Y2BiS (space group R-3m) was studied in r2SCAN+rVV10, where its N_4d(EF) of Y in states/(eV·Y atom) equals 0.65, its N_6s(EF) of Bi in states/(eV·Bi atom) equals 0.007, its N_6p(EF) of Bi in states/(eV·Bi atom) equals 0.16 and its N_3p(EF) of S in states/(eV·S atom) equals 0.059.
La4GaPS2 (space group P2/m) was studied in r2SCAN+rVV10, where its N_5d(EF) of La in states/(eV·La atom) equals 0.34, its N_4f(EF) of La in states/(eV·La atom) equals 0.051, its N_4s(EF) of Ga in states/(eV·Ga atom) equals 0.001, its N_4p(EF) of Ga in states/(eV·Ga atom) equals 0.62, its N_3p(EF) of P in states/(eV·P atom) equals 0.056 and its N_3p(EF) of S in states/(eV·S atom) equals 0.048.
Ti2WPd (space group P4/mmm) was studied in r2SCAN meta-GGA, where its N_3d(EF) of Ti in states/(eV·Ti atom) equals 0.61, its N_5d(EF) of W in states/(eV·W atom) equals 0.69 and its N_4d(EF) of Pd in states/(eV·Pd atom) equals 0.18.
Within r2SCAN meta-GGA, Zr3Cu4Sn2 (space group P-62m) is found to have a N_4d(EF) of Zr in states/(eV·Zr atom) of 0.93, a N_3d(EF) of Cu in states/(eV·Cu atom) of 0.12, a N_5s(EF) of Sn in states/(eV·Sn atom) of 0.010 and a N_5p(EF) of Sn in states/(eV·Sn atom) of 0.15.
MgZr6Rh5 (space group Immm) was studied in r2SCAN meta-GGA, where its N_4d(EF) of Zr in states/(eV·Zr atom) equals 0.73 and its N_4d(EF) of Rh in states/(eV·Rh atom) equals 0.42.
Pd7Bi2SbAs2 (space group I4/mmm) was studied in r2SCAN meta-GGA, where its N_4p(EF) of As in states/(eV·As atom) equals 0.55.
Within r2SCAN meta-GGA, AgAu4Ga (space group Imma) is found to have a N_4d(EF) of Ag in states/(eV·Ag atom) of 0.051, a N_5d(EF) of Au in states/(eV·Au atom) of 0.090, a N_4s(EF) of Ga in states/(eV·Ga atom) of 0.16 and a N_4p(EF) of Ga in states/(eV·Ga atom) of 0.35.
Within r2SCAN meta-GGA, TiV2Pt9 (space group P4/mmm) is found to have a N_3d(EF) of Ti in states/(eV·Ti atom) of 0.26, a N_3d(EF) of V in states/(eV·V atom) of 1.24 and a N_5d(EF) of Pt in states/(eV·Pt atom) of 0.56.
La2YZrAs4 (space group P2/m) was studied in r2SCAN+rVV10, where its N_5d(EF) of La in states/(eV·La atom) equals 0.29, its N_4f(EF) of La in states/(eV·La atom) equals 0.066, its N_4d(EF) of Y in states/(eV·Y atom) equals 0.22, its N_4d(EF) of Zr in states/(eV·Zr atom) equals 0.62, its N_4s(EF) of As in states/(eV·As atom) equals 0.002 and its N_4p(EF) of As in states/(eV·As atom) equals 0.081.
EuIrSi3 (space group I4mm) was studied in r2SCAN meta-GGA, where its N_5d(EF) of Eu in states/(eV·Eu atom) equals 0.20, its N_4f(EF) of Eu in states/(eV·Eu atom) equals 1.03, its N_5d(EF) of Ir in states/(eV·Ir atom) equals 0.23 and its N_3p(EF) of Si in states/(eV·Si atom) equals 0.17.
Cr3O(PO4)3 (space group P21/m) was studied in r2SCAN+U, where its N_3d(EF) of Cr in states/(eV·Cr atom) equals 0.55, its N_3p(EF) of P in states/(eV·P atom) equals 0.009 and its N_2p(EF) of O in states/(eV·O atom) equals 0.18.
Within r2SCAN meta-GGA, La3ZnGa3 (space group C2/m) is found to have a N_5d(EF) of La in states/(eV·La atom) of 0.76, a N_4f(EF) of La in states/(eV·La atom) of 0.076, a N_3d(EF) of Zn in states/(eV·Zn atom) of 0.010, a N_4s(EF) of Ga in states/(eV·Ga atom) of 0.017 and a N_4p(EF) of Ga in states/(eV·Ga atom) of 0.37.